1. RhSi (Pnma), Rh-Si divacancy: RPBE + transition-state theory with r²SCAN vibrations (remark: the same calculation in r2SCAN missed its lab check on diffusion in compounds; a lower path may exist) log10 D_d ∥ b (defect diffusivity in cm²/s, T = 300 °C) -13.4
2. F on O's site in amorphous In-Ga-Zn oxide (In:Ga:Zn = 1:1:2), at an O site originally bonded to Ga at 1.82 Å, Zn at 1.96 Å, Zn at 1.97 Å: HSE06 hybrid DFT (remark: a learned potential made the glass; not checked against measurements; one site in one model) (+1/-1) charge transition level below the CBM -0.98 eV
3. GaP (F-43m), C on P's site at the intrinsic stacking fault on (111), defect charge of -1: PBEsol on r²SCAN geometries (remark: not checked against measurements) dopant segregation energy at the site closest to the fault plane, taken from the side of the polar fault with the lower dopant energy, negative values meaning segregation is favored 0.056 eV, minimum segregation energy over sites near the planar fault, for the side of the polar fault on which the defect has the lower energy, negative if bound to the fault 0.004 eV
4. zinc blende AlAs (F-43m), H_i, defects of charge +1 at 1 × 10²⁰ cm⁻³, no scattering by free electrons or holes: HSE06 (partly with r²SCAN force constants) + T-matrix and Boltzmann transport (remark: the same calculation in r2SCAN missed its lab check on dopants that give free carriers; the defect's scattering is probably a little low; rough, as an atom is too loosely held to be harmonic) decrease in the lattice contribution to the thermal conductivity at room temperature 66 %, thermal resistivity increment ΔW (300 K) 20 m K/kW
5. amorphous In2O3, O atom (bonded to 3 In; 3.21 Å from the defect) at an O vacancy holding one H (charge -1; as H on metal; the missing O was bonded to 3 In; nearest metals In at 1.4 Å, In at 1.9 Å, In at 2.3 Å, In at 3.1 Å and In at 3.8 Å): LAK on r²SCAN geometries (remark: such values missed their lab check; a learned potential made the glass; metals trap two of the electrons, and in HSE06 such forms are almost never as stable as charge +1) electric quadrupole coupling constant C_Q of the O-17 nucleus 4.23 MHz
6. the aqueous cleavage of the Si-C bond of SiF3-CH2SiH3 (a cluster model of SiC or SiCO) by acid hydrolysis with H3O⁺, 3 further explicit waters, etchant at 1 mol/L, associative path: B3LYP-D4/C-PCM (remark: this method missed its lab check; probably too high, as the hydronium must stay beside the bond) free energy rise between the two structures that determine the ωB97M-V barrier (25 °C) 191.7 kJ mol⁻¹
7. amorphous In-Ga-Zn oxide (In:Ga:Zn = 3:1:1), O atom (of those within 4 Å) whose 1s level changes most at an O vacancy (charge +2): LAK with a full core hole on r²SCAN geometries (remark: such values missed their lab check; a learned potential made the glass; some sites aren't minima in HSE06; some sites include a lasting rearrangement of the glass) shift in the O K-edge absorption threshold from that of the same atom with no defect, average of 16 sites -0.16 eV, change in onset energy of an atom's O K-edge absorption on introducing the defect, lowest of 16 sites -0.78 eV, ΔE_onset (O K-edge XAS, same atom with defect minus without, max over 16 sites) 0.34 eV, 1σ scatter of the energy shift of the O K-edge XAS onset over 16 sites 0.33 eV, average defect-induced shift in the oxygen K-edge absorption onset over the 3 sites with 2 In and 1 Ga bonded neighbours, each referenced to the same atom without the defect 0.01 eV, shift of the onset of the O K-edge absorption (relative to the same atom without the defect, mean over the 3 sites where it's bonded to 3 In) -0.20 eV
8. TiCpCl adsorbed on N/Ti-terminated TiN(100): rev-vdW-DF2 Ti–Cl bond length in the adsorbate 2.33 Å
9. SiH3I adsorbed on Ru/Si-terminated CsCl-type RuSi(110): RPBE//rev-vdW-DF2 (remark: the same calculation in rev-vdW-DF2 missed its lab check; a pose with a barely broken bond is lower; some starts fell apart, so it may be short-lived) adsorption energy E_ads (negative = bound) -0.92 eV, formation energy (gas-phase references: SiH4, HI, H2) -1.53 eV
10. MgO (Fm-3m), Cr on Mg's site, in its lowest form at each charge: DD-r²SCAN (remark: the supercell may bias an open shell's anisotropy; not checked against measurements) biaxial strain coefficient of the formation energy ((001) plane, tensile strain positive) in charge state +1, Fermi energy at the valence-band maximum 11 meV/%, dE^f/dε under [110] uniaxial tension, charge state +1, E_F = E_V 5 meV/%
11. amorphous 5:1:3 indium-gallium-zinc oxide, Zn atom (neighbours O at 1.91, 1.96 and 1.97 Å; nearest metal Zn at 2.66 Å; 1.71 Å from the defect) at an O vacancy (charge +1; the missing O was bonded to 2 In and 2 Zn; nearest metals Zn at 1.7 Å, In at 2.1 Å, In at 2.2 Å, Zn at 2.9 Å and Zn at 3.4 Å): r2SCAN meta-GGA (remark: a learned potential made the glass; the structure isn't a minimum in HSE06; it may ionize in a larger cell; this form is never the stable one in HSE06) s-orbital spin population in the atom's PAW sphere 0.039 electrons, p-projected spin density integrated over the atomic PAW sphere 0.040 electrons, spin-up minus spin-down d occupation in the atom's PAW sphere 0.003 electrons
12. rutile TiO2 (P42/mnm), Ni_Ti: G₀W₀@r²SCAN + r²SCAN relaxation energies (remark: less sure for a partly filled d or f shell; the host's gap is unsure; not converged with the cell's size; not checked against measurements) (0/-1) charge transition level above the VBM 0.89 eV